| compound | space group | case | method | result | expt. |
|---|---|---|---|---|---|
| zinc-blende GaP | F-43m | - | LDA | bulk modulus K 90 GPa | bulk modulus = 89 GPa (cubic) |
| Pt7Au | #225 | - | GGA-PBE | DOS near EF (about ±0.4 eV) 1.264 states/eV per atom | - |
| Sb2SSeTe | #160 | nanosheet, 3 layers | PBE+D3(BJ) | cleaving energy 0.43 J/m^2 | - |
| rutile germanium(IV) oxide | #136 | (001) facet, 4.3 Å film | PBE+rVV10L | valence band maximum below the vacuum level 6.86 eV | - |